A Ho atom occupying a Cs lattice site (Ho(Cs)) in AsCs₃S₄ (Pnma) (8d: 0.04, 0.54, 0.3) was studied in r2SCAN+rVV10 with HSE06 band edges (remark: further charges may be stable), where its emission width at 300 K (hole capture at charge +1) equals 0.56 eV.